Computed values

According to PET-OMat-S (machine-learned potential), BrCl2CsGe in P4/mmm has an arithmetic mean of the Voigt and Reuss shear moduli of 12.79 GPa, a modulus of elasticity (Hill average) of 32.77 GPa, a C11 of 50.76 GPa, a C12 of 16.32 GPa, a C13 of 10.16 GPa and a C33 of 50.30 GPa.
At the DFT-PBEsol level, GeSi in Imm2 shows an arithmetic mean of the Voigt and Reuss shear moduli of 53.97 GPa and a modulus of elasticity (Hill average) of 131.7 GPa.
At the DFT (LDA) level, cubic hafnium oxide (remark: doubtful: it includes the strain energy of another functional's geometry) shows a ΔEf of -3.93 eV per atom. Measurements on HfO2 (monoclinic, P21/c) find a formation enthalpy of -1113 kJ/mol (298 K).
According to MACE-MPA-0 (machine-learned potential), NaPZn in P4/nmm has a C44 of 22.49 GPa, a Poisson's ratio (Voigt–Reuss–Hill average) of 0.282, a longitudinal acoustic velocity (polycrystalline average) of 4.744 km s⁻¹, a polycrystalline shear wave velocity of 2.615 km s⁻¹ and a θD^el of 323.7 K.
At the DFT-r2SCAN level, HfMg2O6Ti in Fm-3m shows a volume of 12.1 Å³/atom.
According to DFT-PBE, In3N4Sc in P3m1 (+1.6% biaxial strain in the (0001) plane) has a strain energy of 5.374 meV atom⁻¹ and an average in-plane normal stress (+ tensile, − compressive) of 3.447 GPa.
At the PBE+U level, O8Rb3ScV2 in P-3m1 shows a largest atomic spin magnetic moment of 0.000 μ_B.
At the DFT-PBEsol level, IrPtSi2 in Pmc21 (+1.8% shear strain between [010] and [100]) shows a mean NN distance of 2.402 Å, a shortest Si nearest-neighbour distance of 2.390 Å and a first-shell Si bond distance (max.) of 2.841 Å.
According to DFT-PBE, Ge4NbTi in F222 (at 5 GPa) has a volume of 15.9 Å³/atom.
At the GW (G0W0 from PBE) level, BST50 in P4/mmm shows a computed band gap of 3.07 eV. Experiment gives Ba0.5Sr0.5TiO3 (alloy, Pm-3m) an optical gap of 3.2 eV (film, spin-coated at 8000 rpm on Si(100), annealed 850 C, reflectance Tauc plot).
At the DFT (LDA) level, galena (PbS) in Fm-3m (remark: doubtful: the gap is so narrow that the bands may be crossed or inverted) shows a computed band gap of 0.04 eV. Measurements on it find a band gap of 0.4 eV (298 K).
At the DFT-PBEsol level, Al3AsB2P4 in R3m shows an arithmetic mean of the Voigt and Reuss shear moduli of 57.25 GPa, a modulus of elasticity (Hill average) of 143.7 GPa, a C11 of 167.5 GPa, a C12 of 50.72 GPa and a C13 of 52.37 GPa.